Calculated properties

Ni2As (P4/nmm)
functional: DFT (r2SCAN)
C_abs/V of a small sphere in water (400–700 nm): 19 μm²/μm³
C_abs/V of a small sphere in water (700–1350 nm): 6.2 μm²/μm³

Ca3PdN (Pm-3m)
functional: DFT (r2SCAN)
C_abs/V of a small sphere in water (400–700 nm): 17 μm²/μm³
C_abs/V of a small sphere in water (700–1350 nm): 16 μm²/μm³

SrLa3Ir (Imma)
functional: DFT (r2SCAN)
C_abs/V of a small sphere in water (400–700 nm): 22 μm²/μm³
C_abs/V of a small sphere in water (700–1350 nm): 6.6 μm²/μm³

Sc2RuSi2 (C2/m)
functional: DFT (r2SCAN)
C_abs/V of a small sphere in water (400–700 nm): 14 μm²/μm³
C_abs/V of a small sphere in water (700–1350 nm): 5.4 μm²/μm³

Ca2Ni3IrGe4 (P-4m2)
functional: DFT (r2SCAN)
C_abs/V of a small sphere in water (400–700 nm): 25 μm²/μm³
C_abs/V of a small sphere in water (700–1350 nm): 4.8 μm²/μm³

DyRhIn5 (P4/mmm)
functional: DFT (r2SCAN)
C_abs/V of a small sphere in water (400–700 nm): 14 μm²/μm³
C_abs/V of a small sphere in water (700–1350 nm): 5.0 μm²/μm³

Ba2MgAg3Ga4 (P-4m2)
functional: DFT (r2SCAN)
C_abs/V of a small sphere in water (400–700 nm): 29 μm²/μm³
C_abs/V of a small sphere in water (700–1350 nm): 4.9 μm²/μm³

Ca2Ir2ZnAl3 (Cm)
functional: DFT (r2SCAN)
C_abs/V of a small sphere in water (400–700 nm): 22 μm²/μm³
C_abs/V of a small sphere in water (700–1350 nm): 6.1 μm²/μm³

LaY2Al9 (R-3m)
functional: DFT (r2SCAN)
C_abs/V of a small sphere in water (400–700 nm): 12 μm²/μm³
C_abs/V of a small sphere in water (700–1350 nm): 3.2 μm²/μm³

CaBe2Ge2 (P4/nmm)
functional: DFT (r2SCAN)
C_abs/V of a small sphere in water (400–700 nm): 12 μm²/μm³
C_abs/V of a small sphere in water (700–1350 nm): 6.5 μm²/μm³

Sr2IrPdAl4 (Amm2)
functional: DFT (r2SCAN)
C_abs/V of a small sphere in water (400–700 nm): 29 μm²/μm³
C_abs/V of a small sphere in water (700–1350 nm): 6.5 μm²/μm³

IrPd5 (Cmmm)
functional: DFT (r2SCAN)
C_abs/V of a small sphere in water (400–700 nm): 11 μm²/μm³
C_abs/V of a small sphere in water (700–1350 nm): 2.2 μm²/μm³

BaCoAl6 (P4/mmm)
functional: DFT (r2SCAN)
C_abs/V of a small sphere in water (400–700 nm): 13 μm²/μm³
C_abs/V of a small sphere in water (700–1350 nm): 7.6 μm²/μm³

Sr2Pt4Sb3As (P-4m2)
functional: DFT (r2SCAN)
C_abs/V of a small sphere in water (400–700 nm): 26 μm²/μm³
C_abs/V of a small sphere in water (700–1350 nm): 6.2 μm²/μm³

Hf3Ni7P4 (C2/m)
functional: DFT (r2SCAN)
C_abs/V of a small sphere in water (400–700 nm): 13 μm²/μm³
C_abs/V of a small sphere in water (700–1350 nm): 4.7 μm²/μm³

protactinium carbide (PaC) (Fm-3m)
functional: DFT (r2SCAN)
C_abs/V of a small sphere in water (400–700 nm): 15 μm²/μm³
C_abs/V of a small sphere in water (700–1350 nm): 10 μm²/μm³

TiNi4Pt3 (I4/mmm)
functional: DFT (r2SCAN)
C_abs/V of a small sphere in water (400–700 nm): 10 μm²/μm³
C_abs/V of a small sphere in water (700–1350 nm): 2.9 μm²/μm³

ScNi4Cd (F-43m)
functional: DFT (r2SCAN)
C_abs/V of a small sphere in water (400–700 nm): 20 μm²/μm³
C_abs/V of a small sphere in water (700–1350 nm): 3.6 μm²/μm³

ZrTiB4 (Immm)
functional: DFT (r2SCAN)
C_abs/V of a small sphere in water (400–700 nm): 15 μm²/μm³
C_abs/V of a small sphere in water (700–1350 nm): 4.5 μm²/μm³

Ti2NiN (Cmcm)
functional: DFT (r2SCAN)
C_abs/V of a small sphere in water (400–700 nm): 13 μm²/μm³
C_abs/V of a small sphere in water (700–1350 nm): 5.4 μm²/μm³

Pd3Au4Zn2 (C2/m)
functional: DFT (r2SCAN)
C_abs/V of a small sphere in water (400–700 nm): 20 μm²/μm³
C_abs/V of a small sphere in water (700–1350 nm): 4.9 μm²/μm³

Mg3ZrCu8 (P3m1)
functional: DFT (r2SCAN)
C_abs/V of a small sphere in water (400–700 nm): 18 μm²/μm³
C_abs/V of a small sphere in water (700–1350 nm): 3.2 μm²/μm³

Pd5Zn2P (Pbam)
functional: DFT (r2SCAN)
C_abs/V of a small sphere in water (400–700 nm): 18 μm²/μm³
C_abs/V of a small sphere in water (700–1350 nm): 4.8 μm²/μm³

Hf4CuC2 (Cmcm)
functional: DFT (r2SCAN)
C_abs/V of a small sphere in water (400–700 nm): 18 μm²/μm³
C_abs/V of a small sphere in water (700–1350 nm): 6.4 μm²/μm³